DFT results

According to CHGNet 0.3.0 (machine-learned potential), monoclinic Cd<sub>3</sub>PBrI<sub>2</sub> (No. 6) (under uniaxial strain of -0.75% in the [010] direction) has an elastic strain energy of 0.039 meV per atom and a uniaxial normal stress (compression negative) of -0.028 GPa.